crystal	theory	binding energy Eb [meV/Å²]	separation between the two sheets [Å]	dipole-induced potential step at the interface [eV]
PtSSe/W0.25Mo0.75Te2 bilayer	r2SCAN+rVV10	15.8	3.69	0.0534
GaGeTe on BiOBr	r2SCAN+rVV10	11.8	3.69	-0.0138
MoTeS/ZrSeS bilayer	r2SCAN+rVV10	15.5	3.29	-0.00241
BiTeBr/HgI2 bilayer	r2SCAN+rVV10	8.04	3.52	0.0400
SnS on ZrSeS	r2SCAN+rVV10	17.2	3.23	-0.365
BN/MoSe2 bilayer	r2SCAN+rVV10	17.2	3.51	-0.163
BN/In2Se3-tet bilayer	r2SCAN+rVV10	13.8	3.55	-0.109
Mo0.25W0.75Te2 on PbI2	r2SCAN+rVV10	11.6	3.87	0.0229
ZrSe2/HgI2 bilayer	r2SCAN+rVV10	10.0	3.53	0.0514
CdCl2 on MgPSe3	r2SCAN+rVV10	10.1	3.50	-0.0380
PtSTe on WTe2	r2SCAN+rVV10	15.7	3.89	0.0186
CdPSe3/Bi2Te2Se bilayer	r2SCAN+rVV10	13.0	3.60	-0.0456
ZrNI on ZrNBr	r2SCAN+rVV10	14.2	3.65	0.0185
SbI3/MoSi2N4 bilayer	r2SCAN+rVV10	13.8	3.53	0.0656
AlOCl/WTeSe bilayer	r2SCAN+rVV10	13.0	3.46	-0.0992
HgI2 on PtSe2	r2SCAN+rVV10	10.4	3.56	-0.0230